formula, symmetry, method, remark, result
Au4Pd4Zr, I4/mmm, DFT-PBEsol, -, density of states within about 0.2 eV of the Fermi energy 0.268 states/eV per atom
V3Al2C2N3, R3m, N12, doubtful: it includes the strain energy of another functional's geometry, formation energy per atom -0.70 eV per atom
KNiSO4, C2/m, PBE+U, -, formation energy per atom -1.55 eV per atom
Sr2Sc2O5, P4/mmm, rigid-ion Morse (force field), -, bulk modulus 119 GPa